First-principles data

Compound  Case  Theory  Remark  Result
isolated slab with 8 metal-atom layers built from bulk non-polar Pbcn Hf0.5Zr0.5O2 in the (101) orientation  indexed on a 4.9 × 5.7 × 5.2 Å cell, Hf and Zr in alternate planes, with 2 H2O taken up on each face per 41 Å² cell  one-shot HSE06 on r2SCAN+rVV10 orbitals and geometries  not checked against measurements; it may have no barrier to the lower form; sensitive to the arrangement of H; only metastable; the k-mesh can miss a band edge  ionisation energy (face with the higher vacuum level) 7.77 eV; ionisation energy (face with the lower vacuum level) 7.64 eV; electron affinity (face with the higher vacuum level) 1.44 eV; electron affinity (face with the lower vacuum level) 1.31 eV; calculated band gap (counting any surface states) 6.33 eV
a free-standing (110) film of 4 cation layers cut from rutile (P42/mnm) SnO2  2×1 cell, with 1 × (3 O replaced by 2 N) on each face per 43 Å² cell  r2SCAN+rVV10  not checked against measurements; the k-mesh can miss a band edge  ionisation energy (mean of both faces) 6.52 eV; electron affinity (mean of both faces) 5.96 eV; calculated band gap (counting any surface states) 0.56 eV